Relaxed structures from a DFT study of Sb on As's site at the As core of the 90° Shockley partial in GaAs (F-43m)

They can include metastable forms and reference structures, such as a clean host or a free molecule. Learned potentials proposed many of the starting structures, and made any amorphous part.

The defect in the dipole's cell (As287Ga288Sb, charge -1, net moment 1 μB), relaxed in r2SCAN:
576
Lattice="19.6274 -19.6999 0.0151 21.968 19.6999 -0.0305 0 0 16.0337" pbc="T T T"
As 20.438 -16.825 0.026
Ga 22.727 -15.996 0.021
As 15.684 -13.529 0.02
As 22.628 -13.538 0.013
Ga 18.004 -12.709 0.019
As 10.981 -10.246 0.027
As 17.97 -10.248 0.013
Ga 20.29 -9.434 0.008
As 20.322 -6.975 0.006
Ga 22.638 -6.153 -0.001
Ga 29.512 -6.198 0.005
Ga 8.596 -6.114 0.021
Ga 15.702 -6.138 0.002
As 36.233 -3.79 -0.007
As 8.504 -3.658 0.022
As 22.757 -3.693 -0.005
Ga 3.815 -2.866 0.026
Ga 18.186 -2.867 -0.002
As 18.527 -0.423 -0.002
As 38.265 -0.435 -0.013
As 35.457 2.825 0.02
As 21.141 2.873 -0.008
Ga 23.474 3.708 -0.013
Ga 37.766 3.711 0.006
Ga 16.643 3.751 -0.004
As 30.6 6.118 0.027
As 16.713 6.186 0
As 23.583 6.163 -0.006
Ga 19.005 6.995 -0.006
Ga 25.914 6.976 -0.002
Ga 32.942 6.964 0.005
As 19.024 9.441 0
As 25.948 9.438 -0.002
Ga 14.435 10.197 0.02
Ga 21.322 10.265 -0.005
Ga 28.274 10.263 0.009
As 21.283 12.718 -0.003
As 28.247 12.727 -0.003
Ga 16.692 13.469 -0.008
Ga 23.585 13.543 -0.005
As 23.479 15.997 -0.007
Ga 18.858 16.798 -0.006
As 3.471 -0.415 0.098
Ga 1.139 0.418 0.053
Ga 7.912 0.397 0.063
Ga 30.592 3.634 0.074
As 14.413 12.631 0.061
Ga 31.888 -3.016 0.173
Ga 13.886 0.618 0.269
As 32.471 -0.629 0.723
Ga 11.644 0.609 1.304
As 34.743 -0.613 1.791
Ga 12.178 -6.047 1.947
As 12.24 -3.566 1.855
As 28.773 -0.471 1.914
Ga 24.309 0.426 1.928
As 10.972 2.93 1.896
Ga 8.706 7.009 1.944
As 16.989 -16.817 2.032
Ga 19.292 -15.985 2.031
As 19.173 -13.532 2.021
As 26.048 -13.507 1.99
Ga 14.473 -12.744 2.024
Ga 21.478 -12.715 2.014
As 14.466 -10.26 2.015
As 21.441 -10.26 2.009
As 28.308 -10.26 1.985
Ga 30.617 -9.509 1.994
Ga 9.818 -9.384 2.034
Ga 16.801 -9.433 2.018
Ga 23.742 -9.433 2.005
As 30.606 -7.083 1.997
As 16.838 -6.964 2.021
As 23.769 -6.981 2.001
As 9.829 -6.893 2.021
Ga 19.174 -6.152 2.011
Ga 26.075 -6.173 1.992
As 5.029 -3.669 2.037
As 19.3 -3.692 2.014
As 26.165 -3.717 1.984
Ga 35.116 -3.035 2.017
Ga 21.636 -2.858 1.996
Ga 28.471 -2.93 1.99
Ga 14.682 -2.808 1.98
As 21.957 -0.409 1.983
Ga 17.496 0.412 2.028
Ga 39.292 0.43 2.009
As 4.242 2.871 2.01
As 17.717 2.869 2
As 24.636 2.873 1.98
Ga 34.16 3.571 2.014
Ga 20.019 3.701 1.999
Ga 27.012 3.669 1.989
Ga 6.495 3.753 1.966
Ga 13.214 3.819 1.967
As 27.089 6.141 1.997
As 34.102 6.075 2.001
As 13.273 6.236 1.997
As 20.128 6.157 2
Ga 15.578 6.981 2.006
Ga 22.437 6.988 1.999
Ga 29.435 6.954 2.036
As 15.586 9.414 2.021
As 22.473 9.446 2.002
As 29.462 9.44 2.014
Ga 17.872 10.244 2.007
Ga 24.788 10.272 2.002
As 17.832 12.691 2.011
As 24.763 12.732 2.002
Ga 20.118 13.524 2.003
Ga 27.08 13.571 2.006
As 20.008 15.976 2
Ga 22.288 16.816 1.995
As 21.976 19.273 2.008
Ga 32.894 -6.308 2.099
Ga 7.348 -2.791 2.071
As 15.208 -0.399 2.059
Ga 4.663 0.424 2.083
As 31.706 2.774 2.118
As 32.86 -3.878 2.203
As 7.043 -0.338 2.212
Ga 31.025 0.392 2.398
As 11.755 -0.361 3.633
Ga 11.192 -2.749 3.916
As 38.089 -0.43 3.946
Ga 27.652 0.391 3.893
Ga 35.707 0.408 3.941
Ga 9.861 3.799 3.926
As 9.849 6.23 3.94
As 20.443 -16.825 4.033
Ga 22.734 -15.997 4.031
As 15.677 -13.543 4.024
As 22.62 -13.546 4.019
Ga 17.999 -12.719 4.022
Ga 24.911 -12.724 4.009
As 10.982 -10.259 4.03
As 17.971 -10.259 4.017
As 24.865 -10.277 4.007
Ga 27.161 -9.48 3.994
Ga 13.305 -9.386 4.01
Ga 20.29 -9.442 4.012
As 20.325 -6.984 4.009
As 27.156 -7.047 3.997
As 13.323 -6.897 3.987
Ga 29.465 -6.335 4
Ga 22.638 -6.155 4.002
Ga 15.679 -6.108 4.023
Ga 8.674 -5.999 4.032
As 29.456 -3.922 3.979
As 22.755 -3.699 3.994
As 15.775 -3.642 4.03
As 8.702 -3.492 4.037
Ga 3.787 -2.877 4.029
Ga 25.068 -2.875 3.984
Ga 18.157 -2.848 4.016
As 3.45 -0.422 4.031
As 25.343 -0.422 3.961
Ga 1.132 0.419 4.02
Ga 14.053 0.396 4.046
Ga 20.859 0.422 4.018
As 28.15 2.823 4.013
As 14.287 2.869 3.955
As 21.153 2.873 3.999
As 35.418 2.855 4.007
As 7.577 2.996 3.994
Ga 16.582 3.682 3.999
Ga 23.487 3.704 3.989
Ga 37.754 3.697 3.994
As 16.685 6.135 4.008
As 23.596 6.166 3.997
Ga 32.942 6.946 4.013
Ga 12.139 7.015 3.999
Ga 18.982 6.965 4.004
Ga 25.927 6.989 3.998
As 12.13 9.44 4.002
As 19.011 9.418 4.008
As 25.971 9.459 4.002
Ga 14.44 10.193 4.03
Ga 21.309 10.252 4.007
Ga 28.3 10.308 4.01
As 21.272 12.707 4.008
As 28.307 12.79 4.004
Ga 16.686 13.488 4.024
Ga 23.573 13.533 4.004
As 23.459 15.986 4.001
Ga 18.848 16.816 3.997
As 36.229 -3.763 4.05
As 18.514 -0.405 4.073
Ga 30.571 3.617 4.114
As 30.594 6.104 4.062
As 14.422 12.619 4.066
Ga 31.672 -3.05 4.199
Ga 8.078 0.609 4.297
As 31.142 -0.643 4.677
Ga 10.314 0.6 5.332
As 28.859 -0.631 5.749
As 10.945 2.923 5.907
As 16.959 -16.826 6.034
Ga 19.27 -16 6.033
As 19.16 -13.543 6.03
As 26.045 -13.507 6.027
Ga 14.508 -12.704 6.029
Ga 21.468 -12.726 6.025
As 21.429 -10.27 6.019
As 28.308 -10.265 5.998
As 14.484 -10.234 6.011
Ga 30.61 -9.487 6.022
Ga 9.819 -9.391 6.034
Ga 16.815 -9.424 6.019
Ga 23.731 -9.447 6.009
As 30.599 -7.061 6.027
As 16.853 -6.964 6.011
As 23.75 -6.997 6.008
As 9.829 -6.9 6.033
Ga 19.186 -6.153 6.012
Ga 26.055 -6.206 6.003
Ga 12.175 -6.05 6.011
As 26.117 -3.759 5.995
As 5.003 -3.699 6.024
As 19.313 -3.698 6.005
As 12.228 -3.564 6.008
Ga 28.417 -3.033 5.964
Ga 21.648 -2.865 6.002
Ga 35.059 -2.92 6.033
Ga 7.308 -2.811 6.02
As 34.762 -0.46 5.98
As 21.976 -0.417 6.008
Ga 24.293 0.436 5.981
Ga 39.24 0.415 5.972
As 4.237 2.875 6.023
As 17.696 2.864 6.009
As 24.619 2.881 6
Ga 13.234 3.714 5.969
Ga 20.014 3.689 6
Ga 26.979 3.695 5.991
Ga 34.234 3.684 6.046
Ga 6.5 3.753 6.023
As 20.124 6.149 6.007
As 13.26 6.162 5.987
As 27.079 6.159 6.008
As 34.155 6.151 6.017
Ga 8.71 6.998 5.961
Ga 15.558 6.957 6.012
Ga 22.436 6.977 6.002
Ga 29.421 6.982 6.038
As 15.577 9.397 6.029
As 22.47 9.434 6.008
As 29.456 9.457 6.02
Ga 17.867 10.231 6.013
Ga 24.785 10.257 6.006
As 17.834 12.678 6.02
As 24.753 12.716 6.005
Ga 20.113 13.533 6.009
Ga 27.067 13.547 6.003
As 20.005 15.99 6.005
Ga 22.286 16.827 6.003
As 21.974 19.286 5.988
Ga 32.895 -6.289 6.075
As 32.853 -3.863 6.139
Ga 14.638 -2.779 6.057
As 6.756 -0.402 6.1
Ga 4.477 0.413 6.066
Ga 17.318 0.42 6.069
As 31.901 2.834 6.117
As 14.926 -0.33 6.197
Ga 32.481 0.434 6.383
As 10.203 -0.388 7.639
Ga 10.815 -2.774 7.916
As 25.48 -0.423 7.922
Ga 27.871 0.412 7.875
Ga 9.875 3.77 7.927
As 20.431 -16.828 8.039
Ga 22.721 -16.001 8.035
As 15.678 -13.535 8.037
As 22.622 -13.544 8.028
Ga 17.998 -12.713 8.036
Ga 24.903 -12.687 8.018
As 10.982 -10.25 8.043
As 17.968 -10.251 8.029
As 24.871 -10.246 8.015
Ga 27.173 -9.452 8.001
Ga 13.315 -9.414 8.02
Ga 20.287 -9.436 8.024
As 20.321 -6.977 8.022
As 27.182 -7.011 8.009
As 13.354 -6.941 7.994
Ga 22.637 -6.154 8.015
Ga 29.483 -6.232 8.026
Ga 8.596 -6.114 8.039
Ga 15.702 -6.138 8.019
As 29.513 -3.792 8.006
As 36.209 -3.763 8.025
As 8.505 -3.658 8.04
As 15.829 -3.683 8.012
As 22.758 -3.694 8.011
Ga 3.812 -2.865 8.039
Ga 18.188 -2.868 8.014
Ga 25.078 -2.867 8
As 18.528 -0.424 8.013
As 38.198 -0.432 8.001
Ga 20.846 0.422 7.993
Ga 35.868 0.353 8.013
As 35.442 2.816 8.03
As 7.632 2.877 8.003
As 21.142 2.871 8.008
As 28.186 2.853 7.969
As 14.361 3.001 8.006
Ga 23.475 3.706 8.004
Ga 37.747 3.702 8.02
Ga 16.643 3.752 8.013
As 30.6 6.121 8.034
As 9.843 6.203 7.96
As 16.713 6.186 8.018
As 23.585 6.162 8.011
Ga 12.14 6.98 7.989
Ga 19.005 6.995 8.012
Ga 25.916 6.974 8.016
Ga 32.944 6.959 8.023
As 12.134 9.409 7.997
As 19.023 9.441 8.019
As 25.949 9.436 8.016
Ga 14.432 10.203 8.031
Ga 21.321 10.267 8.011
Ga 28.274 10.261 8.029
As 21.281 12.721 8.012
As 28.248 12.726 8.016
Ga 16.677 13.494 8.014
Ga 23.583 13.544 8.01
As 23.476 15.999 8.005
Ga 18.837 16.809 8.009
As 3.456 -0.415 8.104
Ga 1.115 0.414 8.052
Ga 7.913 0.397 8.079
Ga 30.589 3.64 8.067
As 14.405 12.637 8.064
Ga 31.797 -3.017 8.164
Ga 13.886 0.62 8.286
As 32.277 -0.661 8.538
Ga 11.645 0.61 9.322
As 12.241 -3.567 9.871
As 28.731 -0.472 9.948
As 34.667 -0.521 9.939
Ga 24.309 0.425 9.936
As 10.972 2.931 9.913
As 16.98 -16.822 10.045
Ga 19.281 -15.99 10.044
As 19.17 -13.535 10.036
As 26.047 -13.509 10.006
Ga 14.473 -12.744 10.043
Ga 21.475 -12.718 10.031
As 14.468 -10.26 10.032
As 21.437 -10.263 10.026
As 28.307 -10.262 10.001
Ga 30.617 -9.508 10.013
Ga 16.801 -9.432 10.035
Ga 23.738 -9.437 10.023
As 30.607 -7.084 10.015
As 16.839 -6.964 10.037
As 23.762 -6.985 10.019
As 9.829 -6.895 10.038
Ga 19.175 -6.152 10.028
Ga 26.067 -6.179 10.012
Ga 12.178 -6.048 9.963
As 19.301 -3.692 10.031
As 26.156 -3.723 10.008
Ga 21.637 -2.859 10.012
Ga 28.461 -2.937 10.009
Ga 35.108 -2.918 10.04
Ga 14.683 -2.808 9.996
As 21.956 -0.41 9.994
Ga 17.497 0.411 10.044
Ga 39.283 0.421 10.012
As 4.239 2.87 10.024
As 17.718 2.868 10.017
As 24.638 2.871 9.997
Ga 34.175 3.565 10.034
Ga 20.02 3.7 10.016
Ga 27.017 3.664 10.005
Ga 6.493 3.751 9.981
Ga 13.214 3.82 9.984
As 27.092 6.136 10.014
As 34.106 6.072 10.021
As 13.273 6.238 10.015
As 20.129 6.156 10.016
Ga 8.705 7.008 9.961
Ga 15.576 6.986 10.022
Ga 22.438 6.988 10.016
As 15.582 9.421 10.034
As 22.473 9.446 10.017
As 29.465 9.432 10.033
Ga 17.869 10.251 10.022
Ga 24.788 10.272 10.018
As 17.828 12.698 10.023
As 24.762 12.733 10.017
Ga 20.114 13.53 10.016
Ga 27.079 13.571 10.022
As 20.003 15.98 10.009
Ga 22.283 16.816 10.006
As 21.972 19.273 10.013
Ga 9.819 -9.387 10.05
Ga 32.895 -6.29 10.1
As 5.027 -3.669 10.051
Ga 7.347 -2.791 10.086
As 15.209 -0.399 10.075
Ga 4.655 0.422 10.091
As 31.712 2.796 10.101
Ga 29.442 6.942 10.055
As 32.875 -3.87 10.163
As 7.038 -0.338 10.225
Ga 31.002 0.429 10.256
As 11.755 -0.361 11.65
Ga 11.191 -2.749 11.932
Ga 27.607 0.4 11.914
Ga 35.824 0.405 11.916
Ga 9.86 3.801 11.943
As 20.439 -16.826 12.047
Ga 22.73 -15.999 12.046
As 15.685 -13.537 12.041
As 22.618 -13.548 12.035
Ga 18.004 -12.715 12.039
Ga 24.909 -12.727 12.025
As 10.982 -10.259 12.048
As 17.973 -10.256 12.034
As 24.862 -10.282 12.024
Ga 27.157 -9.487 12.01
Ga 13.306 -9.385 12.027
Ga 20.291 -9.44 12.03
As 27.149 -7.057 12.016
As 20.324 -6.984 12.027
As 13.323 -6.896 12.003
Ga 29.455 -6.342 12.015
Ga 22.636 -6.156 12.021
Ga 15.679 -6.107 12.039
Ga 8.674 -5.999 12.048
As 29.451 -3.933 12
As 22.751 -3.701 12.015
As 36.236 -3.749 12.042
As 15.775 -3.641 12.047
Ga 3.785 -2.877 12.043
Ga 25.064 -2.88 12.007
Ga 18.157 -2.848 12.032
As 3.452 -0.422 12.043
As 25.312 -0.425 11.98
As 38.182 -0.425 12.009
Ga 1.135 0.419 12.026
Ga 20.862 0.422 12.033
As 28.152 2.819 12.033
As 14.287 2.869 11.971
As 21.155 2.872 12.015
As 35.435 2.852 12.035
As 7.576 2.997 12.01
Ga 16.581 3.684 12.015
Ga 23.489 3.702 12.005
Ga 37.756 3.704 12.013
As 16.683 6.138 12.023
As 9.849 6.232 11.957
As 23.598 6.165 12.013
Ga 32.946 6.946 12.029
Ga 12.139 7.018 12.017
Ga 18.982 6.965 12.019
Ga 25.929 6.988 12.014
As 12.132 9.444 12.02
As 19.01 9.418 12.02
As 25.971 9.458 12.017
Ga 14.44 10.203 12.044
Ga 21.308 10.253 12.021
Ga 28.302 10.303 12.027
As 21.271 12.707 12.02
As 28.307 12.788 12.02
Ga 16.687 13.504 12.033
Ga 23.572 13.534 12.018
As 23.457 15.987 12.013
Ga 18.862 16.821 12.016
As 8.701 -3.492 12.053
As 18.515 -0.406 12.089
Ga 14.053 0.396 12.062
Ga 30.588 3.59 12.128
As 30.603 6.087 12.084
As 14.423 12.631 12.073
Ga 31.706 -3.151 12.178
Ga 8.074 0.608 12.311
Sb 31.22 -0.611 12.715
Ga 10.312 0.6 13.346
As 28.773 -0.62 13.795
As 10.944 2.922 13.924
As 19.165 -13.539 14.047
As 26.046 -13.505 14.044
Ga 14.519 -12.691 14.043
Ga 21.472 -12.724 14.042
As 21.431 -10.268 14.037
As 28.311 -10.261 14.015
As 14.489 -10.225 14.029
Ga 30.613 -9.481 14.04
Ga 16.82 -9.419 14.036
Ga 23.732 -9.446 14.026
As 30.609 -7.052 14.042
As 16.854 -6.96 14.029
As 23.75 -6.998 14.027
As 9.828 -6.899 14.05
Ga 19.186 -6.151 14.03
Ga 26.054 -6.209 14.021
Ga 12.174 -6.05 14.028
As 26.119 -3.766 14.017
As 5.001 -3.699 14.039
As 19.311 -3.696 14.024
As 12.228 -3.563 14.025
Ga 28.417 -3.03 13.987
Ga 21.645 -2.864 14.022
Ga 35.093 -2.922 14.037
Ga 7.307 -2.811 14.036
As 34.862 -0.45 13.976
As 21.97 -0.417 14.029
Ga 24.284 0.439 14.007
Ga 39.319 0.425 13.998
As 4.235 2.876 14.039
As 17.696 2.865 14.024
As 24.621 2.883 14.018
Ga 13.234 3.713 13.985
Ga 20.013 3.689 14.016
Ga 26.981 3.698 14.008
Ga 6.5 3.754 14.04
As 20.124 6.149 14.022
As 13.26 6.162 14.004
As 27.079 6.16 14.025
As 34.167 6.172 14.036
Ga 8.711 7.001 13.979
Ga 15.557 6.96 14.028
Ga 22.436 6.977 14.017
As 15.576 9.402 14.045
As 22.47 9.435 14.022
As 29.458 9.451 14.037
Ga 17.869 10.228 14.025
Ga 24.785 10.258 14.022
As 17.839 12.673 14.024
As 24.752 12.716 14.02
Ga 20.119 13.529 14.026
Ga 27.067 13.548 14.018
As 20.015 15.982 14.021
Ga 22.296 16.824 14.023
As 22.027 19.286 14.021
As 16.969 -16.823 14.054
Ga 19.276 -15.995 14.053
Ga 9.819 -9.39 14.05
Ga 32.914 -6.301 14.102
Ga 14.638 -2.779 14.074
As 6.755 -0.401 14.116
Ga 4.475 0.413 14.082
Ga 17.32 0.42 14.086
Ga 34.27 3.713 14.06
Ga 29.425 6.972 14.056
As 32.889 -3.875 14.158
As 14.928 -0.33 14.214
As 31.942 2.862 14.173
Ga 32.663 0.508 14.547
As 10.201 -0.388 15.655
Ga 10.815 -2.774 15.933
Ga 27.852 0.418 15.9
Ga 9.874 3.769 15.943
Ga 24.909 -12.679 16.035
As 24.881 -10.235 16.032
Ga 13.315 -9.412 16.037
Ga 27.186 -9.436 16.018
As 27.205 -6.989 16.025
As 13.354 -6.94 16.011
As 15.828 -3.682 16.029
As 29.569 -3.74 16.025
Ga 25.077 -2.865 16.015
As 25.47 -0.419 15.952
Ga 20.845 0.424 16.014
Ga 35.969 0.383 15.952
As 7.631 2.878 16.02
As 28.185 2.857 15.99
As 14.361 3 16.022
As 9.843 6.203 15.977
Ga 12.141 6.979 16.005
As 12.136 9.409 16.014
